{"formula": "TaVW2O11", "sg": "R3m", "xc": "LDA", "remark": "doubtful", "orientationally averaged effective hole mass (harmonic average) [m₀]": 2.399}